CsLi<sub>2</sub>As (No. 59)
functional: r2SCAN+rVV10 shifted to the HSE06 gap
computed absorption onset energy minus bandgap: 0.59 eV
direct absorption onset at α = 10 μm⁻¹: 2.52 eV
direct contribution to the absorption coefficient at 589 nm: 1.8 per μm
ideal solar cell efficiency η (thickness L = 0.5 μm, direct absorption): 18.2 %

C<sub>10</sub>H<sub>9</sub>BrN<sub>2</sub>O<sub>3</sub> (No. 2)
functional: r2SCAN+rVV10 shifted to the HSE06 gap
computed absorption onset energy minus bandgap: 0.00 eV
direct absorption onset at α = 10 μm⁻¹: 2.90 eV
direct contribution to the absorption coefficient at 589 nm: 0.00 per μm
ideal solar cell efficiency η (thickness L = 0.5 μm, direct absorption): 5.8 %

Ba<sub>3</sub>Sb<sub>2</sub> (No. 167)
functional: r2SCAN+rVV10 shifted to the HSE06 gap
computed absorption onset energy minus bandgap: 0.16 eV
direct absorption onset at α = 10 μm⁻¹: 2.02 eV
direct contribution to the absorption coefficient at 589 nm: 19 per μm
ideal solar cell efficiency η (thickness L = 0.5 μm, direct absorption): 25.5 %

TlBa<sub>2</sub>Cu<sub>2</sub>CmO<sub>7</sub> (No. 25)
functional: r2SCAN shifted to the HSE06 gap
computed absorption onset energy minus bandgap: 0.02 eV
direct absorption onset at α = 10 μm⁻¹: 2.75 eV
direct contribution to the absorption coefficient at 589 nm: 0.00 per μm
ideal solar cell efficiency η (thickness L = 0.5 μm, direct absorption): 16.5 %

TiV<sub>3</sub>O<sub>8</sub> (No. 1)
functional: r2SCAN+U shifted to the HSE06 gap
computed absorption onset energy minus bandgap: 0.47 eV
direct absorption onset at α = 10 μm⁻¹: 2.40 eV
direct contribution to the absorption coefficient at 589 nm: 0.00 per μm
ideal solar cell efficiency η (thickness L = 0.5 μm, direct absorption): 11.7 %

Pb<sub>5</sub>ZnGa<sub>6</sub>S<sub>15</sub> (No. 40)
functional: r2SCAN shifted to the HSE06 gap + SOC
computed absorption onset energy minus bandgap: 0.07 eV
direct absorption onset at α = 10 μm⁻¹: 2.93 eV
direct contribution to the absorption coefficient at 589 nm: 0.00 per μm
ideal solar cell efficiency η (thickness L = 0.5 μm, direct absorption): 8.7 %

K<sub>2</sub>PbRh<sub>2</sub>O<sub>6</sub> (No. 12)
functional: r2SCAN shifted to the HSE06 gap
computed absorption onset energy minus bandgap: 0.39 eV
direct absorption onset at α = 10 μm⁻¹: 2.80 eV
direct contribution to the absorption coefficient at 589 nm: 0.00 per μm
ideal solar cell efficiency η (thickness L = 0.5 μm, direct absorption): 6.6 %

Cs<sub>2</sub>NiRh<sub>2</sub>Se<sub>4</sub> (No. 69)
functional: r2SCAN+rVV10 shifted to the HSE06 gap
computed absorption onset energy minus bandgap: 0.08 eV
direct absorption onset at α = 10 μm⁻¹: 1.59 eV
direct contribution to the absorption coefficient at 589 nm: 4.4 per μm
ideal solar cell efficiency η (thickness L = 0.5 μm, direct absorption): 29.0 %

Ag<sub>5</sub>Mn<sub>2</sub>F<sub>12</sub> (No. 12)
functional: r2SCAN+U shifted to the HSE06 gap
computed absorption onset energy minus bandgap: 0.31 eV
direct absorption onset at α = 10 μm⁻¹: 2.10 eV
ideal solar cell efficiency η (thickness L = 0.5 μm, direct absorption): 17.8 %

NpH<sub>4</sub>I<sub>5</sub> (No. 1)
functional: r2SCAN+rVV10 shifted to the HSE06 gap
computed absorption onset energy minus bandgap: 0.18 eV
direct absorption onset at α = 10 μm⁻¹: 2.01 eV
direct contribution to the absorption coefficient at 589 nm: 8.2 per μm
ideal solar cell efficiency η (thickness L = 0.5 μm, direct absorption): 22.4 %

Cu<sub>2</sub>Mn<sub>3</sub>Sn(PO<sub>4</sub>)<sub>6</sub> (No. 1)
functional: r2SCAN+U shifted to the HSE06 gap
computed absorption onset energy minus bandgap: 0.47 eV
direct absorption onset at α = 10 μm⁻¹: 2.63 eV
direct contribution to the absorption coefficient at 589 nm: 0.00 per μm
ideal solar cell efficiency η (thickness L = 0.5 μm, direct absorption): 13.0 %

Zn<sub>4</sub>MnSe<sub>5</sub> (No. 156)
functional: r2SCAN shifted to the HSE06 gap
computed absorption onset energy minus bandgap: 0.41 eV
direct absorption onset at α = 10 μm⁻¹: 3.61 eV
direct contribution to the absorption coefficient at 589 nm: 0.00 per μm
ideal solar cell efficiency η (thickness L = 0.5 μm, direct absorption): 8.2 %